Calculated properties

When the reaction Si-C + NH3 → Si-NH2 + H-C of one molecule with one Si-C bond in hydrogenated amorphous silicon carbonitride (SiCN:H) with 21% H (modelled as Si46N32C26H28) (at one 1.88 Å bond picked as typical, with the attacked Si bonded to 2 N and 2 C, and the leaving C to 1 H and 3 Si at angles of 109°, 114° and 116° to the bond) is calculated with r2SCAN+rVV10 (remark: this method missed its lab check on reaction energies; the glass is a bond-switching model; this glass's gap and easiest reactions may be those of defects), the change in Gibbs free energy on reaction at 1 bar per gaseous species and 25 °C is 0.63 eV, the change in Gibbs free energy on reaction at 1 bar per gaseous species and 400 °C is 1.26 eV and the change in Gibbs free energy on reaction at 1 bar per gaseous species and 900 °C is 2.05 eV. We ran RPBE//rev-vdW-DF2 on the reaction MoCp(CO)* → Mo(CO)* + (Cp)* on Mo(111) and found that its reaction barrier measured from the adsorbed reactant is 0.85 eV. We ran r2SCAN on the 108 O atoms in Ga2O3 in the amorphous state (defect-free, quenched sample 1) (remark: not checked against measurements; a learned potential made the glass) and found that its mean initial-state ΔEB(O 1s) for the 98 sites with O–Ga coordination number 3 (zero at the mean of all O sites) is 0.00 eV and its mean initial-state ΔEB(O 1s) for the 9 sites with O–Ga coordination number 4 (zero at the mean of all O sites) is 0.06 eV. When Sr-doped, O-deficient tetragonal HfO2 (P42/nmc) with Sr on 3.12% of cation sites and compensating vacancies on 1.56% of O sites (clamped to the polar phase's (111) plane at +2% biaxial strain, in its own lowest orientation, one quasi-random Hf31SrO63 cell) is calculated with r2SCAN+rVV10 (remark: this method missed its lab check; the tetragonal cell is distorted, and is tetragonal only on average), the mean static k value at fixed strain is 29.0, the clamped out-of-plane static dielectric constant, with the fourfold axis tilted about 55° from the normal is 26.5, the lowest eigenvalue of the clamped static dielectric tensor is 19.7, the intermediate principal low-frequency dielectric constant at constant strain, ionic plus electronic is 27.9 and the ε_max^S (static, largest principal value) is 39.5. When dimethylbis(methylcyclopentadienyl)hafnium adsorbed on a full inhibitor layer of bis(dimethylamino)dimethylsilane (bound by SiMe2(NMe2)2 + H* → SiC4H12N* + C2H7N; 2.1 per nm²), less one molecule per cell, on amorphous SiO2 surface with an OH density of 4.1 nm⁻² (1.45 nm² cell) is calculated with r2SCAN+rVV10 (remark: one patch of a glass that a learned potential made; the reference layer relaxed to a lower form; the slab has a lower form), the shortest distance from the molecule's H to the surface's O is 2.40 angstrom, the z-position of the precursor Hf relative to the top heavy atom of the undisturbed layer is 0.4 angstrom and the net molecular charge in the adsorbed state (Bader partitioning) is 0.00 e. We ran r2SCAN+rVV10 on an unsupported 5-cation-layer (111) slab cleaved from ferroelectric o-Hf0.5Zr0.5O2 (Pca21) (polar axis c, Hf and Zr in alternate planes, with 2 H2O taken up on each face per 45 Å² cell) (remark: not checked against measurements) and found that its ⟨d(M–OH)⟩ for μ_2-OH on the P+ face is 2.13 angstrom and its average QTAIM charge of OH with 2 cation neighbors at the surface with positive polarization charge is -0.69 e. When the gas-phase reaction CoF2 → CoF + F is calculated with ωB97M-V//PBE0-D3(BJ) (remark: spin-contaminated), the reaction enthalpy for bond cleavage at 298 K is 519.8 kJ/mol, the Gibbs energy change on reaction at 298 K and 1 bar is 481 kJ/mol, the Gibbs energy change on reaction at 500 K and 1 bar is 455 kJ/mol and the Gibbs energy change on reaction at 700 K and 1 bar is 428 kJ/mol. When the gas-phase reaction BCl2(dmae) → BCl2 + dmae (dmae: 2-dimethylaminoethoxo) is calculated with PBE0-D3(BJ) (remark: not checked against measurements), the reaction enthalpy for bond cleavage at 298 K is 588.2 kJ/mol and the ΔS_rxn at 298 K and 1 bar is 221 J/(mol K). We ran HISS on interstitial H at the interface between SiO2 and Si0.5Ge0.5(001) strained to the Si lattice (0.4 Å into the amorphous SiO2 from interface 1, bonded to 1 Si at charge +1, bonded to 1 Si at charge -1) (remark: one site in one model; shallow levels aren't counted; includes a wider rearrangement of the stack) and found that its most stable defect charge state with the Fermi energy at the valence-band maximum of Si0.5Ge0.5 is 1 e and its thermodynamically stable charge state at EF = E_CBM in Si0.5Ge0.5 is -1 e. We ran transition-state theory with Eckart tunneling on PW6B95-D3(BJ)//ωB97X-D3(BJ) on the gas-phase ligand exchange NbCl5 + Si2H6 → NbHCl4 + SiH3SiH2Cl (remark: not checked against measurements) and found that its log10 k at 100 °C (high-pressure limit, k in cm³ molecule⁻¹ s⁻¹) is -23.2, its log10 k at 200 °C (high-pressure limit, k in cm³ molecule⁻¹ s⁻¹) is -21.3, its log10 k at 300 °C (high-pressure limit, k in cm³ molecule⁻¹ s⁻¹) is -20.1 and its log10 k at 400 °C (high-pressure limit, k in cm³ molecule⁻¹ s⁻¹) is -19.2. We ran a mean-field microkinetic model on optB88-vdW//rev-vdW-DF2 (worse than guessing on published processes) on thermal Ru ALD on Ru(0001) using sequential pulses of CpRu(CO)2Et, O3 and H2 (doses: 10 Pa for 2 s then 100 Pa for 10 s then 100 Pa for 10 s, with 5 s purges) (remark: this model missed its lab check; the model has no sink for the precursor's carbon, so any that stays limits growth; no sign that the precursor is stable) and found that its top of the ALD temperature window over a 50 to 400 °C sweep is 400 °C. When the reaction AlHCl2* → AlHCl* + Cl* on Al/Ir-terminated IrAl(110) is calculated with harmonic transition-state theory on optB88-vdW//rev-vdW-DF2 (remark: the same calculation in rev-vdW-DF2 missed its lab check on barriers; a bond is so stretched that an adsorbate may be little more than its pieces), the log10 of the forward rate coefficient in s⁻¹ at 200 °C is 8.5, the log10 of the forward rate coefficient in s⁻¹ at 300 °C is 9.2, the log10 of the forward rate coefficient in s⁻¹ at 400 °C is 9.7 and the log10 of the reverse rate constant in s⁻¹ at 300 °C, per site at unit coverages is 11.7. When Al on Sn's site in rutile SnO2 (space group P42/mnm) (charge 0, spin 1/2, about C2v symmetry, nucleus: Sn with 6 O at 2.03 to 2.21 Å, 2.21 Å from the atom with the most spin, mean of 2 alike) is calculated with DD-PBE0 on HSE06 geometries (remark: the isotropic part lacks core polarization), the Fermi contact term of the ¹¹⁹Sn hyperfine interaction is 112 MHz and the anisotropic part (A∥ − a)/2 of the ¹¹⁹Sn hyperfine interaction is 6.32 MHz. We ran rev-vdW-DF2 on r2SCAN+rVV10 geometries on Ti single atom + V_S(top) in free-standing 1T-ZrS2 monolayer (remark: not checked against measurements; may not be converged; a trap on the path costs more to leave; from below, a trap on the path costs more to leave) and found that its Ea for penetration of the sheet from above, from the landing site is 0.76 eV and its through-layer migration barrier for an atom landing on the lower face, relative to its landing site is 1.76 eV. When an interstitial titanium atom in beta-Si3N4 (space group P6_3/m) (charge +1, spin 3/2, about S6 symmetry, nucleus: Ti with 6 N at 2.43 Å, part of the defect and with the most spin) is calculated with r2SCAN on HSE06 geometries, the atomic spin population (Voronoi partitioning) is 2.353 electrons. We ran HSE06-D3(BJ)//r2SCAN+rVV10 on the etch step *Zn + *OH + HF(g) → *Zn-F + H2O(g) (HF turning OH into H2O) on hydroxylated wurtzite ZnO(0001), with 5.6 bridging OH per nm² (1.08 nm² cell) (remark: not checked against measurements; a higher saddle may lie on the way; the polar slab has an unscreened field; the saddle covers only a later part of the step) and found that its transition-state energy relative to the initial state of the path is 0.26 eV, its ETS relative to the separated reactants is -1.16 eV and its overall barrier height with desorption, max(Ej − Ei) for state j after state i is 1.01 eV. We ran rev-vdW-DF2 on Al(CH3)BrCl* → AlBrCl* + CH3* on Al-terminated γ-TiAl(110) (remark: this method puts whole depositions too far uphill) and found that its reaction energy with each species adsorbed separately is 0.30 eV. We ran r2SCAN on carbon on the aluminum site in AlN (charge +1, C3v symmetry) and found that its mean C–N distance (defect C to 4 N neighbours) is 1.581 angstrom and its total magnetic moment (spin contribution) is 0 Bohr magnetons. When In2O3 (Ia-3) doped on In sites at an atomic ratio Tl/(Tl + In) = 6.25% (1.9×10²¹ cm⁻³) (periodic array of neutral dopants, site beside 6 O, at the undoped r2SCAN lattice, site symmetry 2, no spin-orbit coupling) is calculated with HSE06 on r2SCAN geometries (remark: this method missed its lab check; another form is close in energy, and other methods may prefer it; other states lie between the host-like edges), the calculated doped-minus-undoped band gap difference using the host-like band edges is -0.151 eV. We ran r2SCAN-D4//ωB97X-D3(BJ) on the reactant complex of the gas-phase oxidative addition Ir(C2H4)Cp + NH3 → IrH(C2H4)(NH2)Cp (singlet) (remark: not checked against measurements) and found that its enthalpy change from the free reactants at 298 K is -115.9 kJ/mol. When an In atom (with a share of the trapped electrons; neighbours O at 2.09, 2.10 and 2.13 Å; nearest metal Zn at 2.59 Å; 1.66 Å from the defect) at an O vacancy (charge 0; the missing O was bonded to 1 In and 2 Zn; nearest metals In at 1.7 Å, Zn at 1.7 Å, Zn at 2.6 Å, In at 3.5 Å and In at 3.6 Å) in amorphous In-Zn oxide (In:Zn = 5:1) is calculated with LAK on r2SCAN geometries (remark: such values missed their lab check, which had only other elements; a learned potential made the glass), the ¹¹⁵In quadrupolar coupling constant C_Q is -345 MHz and the electric field gradient asymmetry parameter is 0.30. When Pd2In (space group Pnma) (r2SCAN structure, axes b < a < c) is calculated with r2SCAN with spin–orbit coupling, the ρλ along the a axis at constant λ is 22.9 ×10⁻¹⁶ Ω m², the product of bulk resistivity and electron mean free path for current along b, with constant mean free path is 11.2 ×10⁻¹⁶ Ω m², the ρ₀λ product along c (constant mean free path approximation) is 10.2 ×10⁻¹⁶ Ω m² and the ρλ (constant λ, from direction-averaged σ) is 13.0 ×10⁻¹⁶ Ω m². When the reaction [C6H5N]H* + Ru(EtCp)2 → [C6H5N]Ru(EtCp)* + EtCpH (Ru(EtCp)2 = bis(ethylcyclopentadienyl)ruthenium) at a full inhibitor layer of aniline (bound by aniline → C6H6N* + ½ H2; 3.4 per nm²) on bare WC(0001), ending in W (0.88 nm² cell) is calculated with r2SCAN+rVV10 (remark: not checked against measurements; crowded by its periodic images), the activation barrier from the adsorbed state is 2.35 eV. When SiCl3 on the Si-terminated (110) surface of Mo5Si3 is calculated with rev-vdW-DF2 (remark: some starts fell apart, so it may be short-lived), the shortest interfacial Cl–Mo bond, adsorbate Cl to surface Mo is 2.64 angstrom, the shortest interfacial Si–Mo bond, adsorbate Si to surface Mo is 2.47 angstrom and the longest Cl-Si bond length in the adsorbate is 2.18 angstrom.